First-principles data

formula; system; functional; remark; Bader effective charge of iridium in the ground state [e]; Ir Bader charge (core-hole state, incl. hole charge) [e]
Ir(111) slab with a p(2×2) array of O adatoms in threefold fcc positions (¼ monolayer); "surface Ir atom (bonded to H and 9 Ir; 1.2 Å below the adsorbate-free surface's top heavy atom) beside reacted HCl (split into Cl (on Ir) and H (on Ir)), coverage 0.98 per nm²"; r2SCAN on r2SCAN+rVV10 geometries; other products may be lower; -0.01; -0.21